1. rhombohedral Ti$_{2}$VB$_{6}$ [R$\bar{3}$m]: WC (remark: doubtful: it includes the strain energy of another functional's geometry) mixing enthalpy with respect to P6/mmm TiB$_{2}$ and P6/mmm VB$_{2}$ 4.297 meV per atom